ScMgCd2 in Fm-3m
functional: DFT (r2SCAN)
distance between the nearest magnesium and cadmium atoms: 3.01 Å
distance between the nearest scandium and cadmium atoms: 3.01 Å

LaIrZn11 in C2/m
functional: DFT (r2SCAN)
second-order elastic constant C$_{46}$: -1.0 GPa